Simulation summary

With r²SCAN+rVV10, we obtain for one Bi atom on free-standing monolayer 1H-MoS2 with Nb in place of one Mo (at the transition state for passing through) a r_min(Bi–Mo) of 2.98 Å and an E_def of the sheet of 10.02 eV.